Computed values

Crystal, Symmetry, Case, Functional, Mean outward relaxation of the nearest neighbours around the defect [Å], Maximum host-atom displacement [Å]
Al3PAs2, I-4m2, "neutral P vacancy, 30-atom cell", r²SCAN, -0.156, 0.179
ZrTiN, Cmmm, "neutral Ti vacancy, 24-atom cell", GGA-PBEsol, 0.062, 0.155
defect chalcopyrite cadmium thioaluminate, I-4, "neutral Al vacancy (VAl) (site 2 of 2), 35-site supercell", GGA-PBEsol, -0.010, 0.088
YScTa2O8, P2, "neutral O vacancy (next to 2 Ta and 1 Y), 24-atom cell", GGA-PBEsol, -0.042, 0.114
GeS (germanium monosulfide), R3m, "neutral Ge vacancy (VGe), 32-site supercell", GGA-PBEsol, 0.030, 0.107
ordered Ga0.25Al0.75N, C222, "neutral N vacancy (VN) (next to 2 Al and 2 Ga), in-plane biaxial strain of -2.4%, (110) orientation (pseudocubic {100}), 32-atom simulation cell", GGA-PBEsol, -0.079, 0.170
ordered Hf0.5Zr0.5O2, Pmmn, "neutral Zr-on-Hf antisite (ZrHf), 48-site supercell", GGA-PBEsol, -0.003, 0.016
Mg5Au, R32, "neutral Mg vacancy (VMg) (next to 2 Au and 10 Mg), 24-site supercell", r²SCAN, -0.046, 0.240
Sn2S2TeSe, P3m1, "neutral Sn vacancy (site 4 of 4), 36-atom cell", PBE+D3(BJ), -0.141, 1.156
half-Heusler lanthanum platinum bismuthide, -, "neutral Pt vacancy (VPt), 24-site supercell", r²SCAN, -0.030, 0.113
ordered CdS0.5Se0.5, Pmn21, "neutral Se-on-S antisite (SeS), 32-site supercell", LDA, 0.086, 0.090
W2S2SeTe, P3m1, "neutral Te vacancy (VTe), 24-site supercell", r2SCAN+D3(BJ), -0.103, 0.129
ordered GaP0.5As0.5, R3m, "neutral Ga vacancy (VGa) (next to 4 P), 32-site supercell", GGA-PBEsol, -0.125, 0.225
TaNb6P7, P-6m2, "neutral P vacancy (site 1 of 4), 42-atom cell", GGA-PBE, -0.009, 0.047
Ga2AlAs3, Cm, "neutral Al vacancy (VAl), 30-site supercell", GGA-PBEsol, -0.259, 0.314
BiSb3SeTe5, Cm, "neutral Se-on-Te antisite (SeTe) (site 4 of 5), 30-site supercell", r2SCAN+D3(BJ), -0.066, 0.067
YAu4Ag, F-43m, "neutral Y-on-Au antisite (YAu), 24-site supercell", GGA-PBEsol, -0.003, 0.964
HfAgGa2, P4/mmm, "neutral Ga vacancy, 32-atom cell", GGA-PBE, -0.047, 0.084
MgZn2O3, P21, "neutral Mg vacancy, 24-atom cell", GGA-PBE, 0.223, 0.256
WMoGe2Si2, Cmmm, "neutral W vacancy (VW), 36-site supercell", r²SCAN, -0.044, 0.080
NbWAl6, P4/mmm, "neutral Al vacancy (VAl) (next to 8 Al and 4 W), 32-site supercell", GGA-PBEsol, -0.025, 0.070
covellite copper monosulfide, -, "neutral Cu-on-S antisite (CuS) (5-fold site), 36-site supercell", GGA-PBEsol, 0.099, 0.102
C15 MgZn2, Fd-3m, "neutral Mg vacancy (VMg), 24-site supercell", GGA-PBE, -0.027, 0.140
Al6PAs5, Pm, "neutral Al vacancy (site 2 of 6), 24-atom cell", r²SCAN, 0.023, 0.244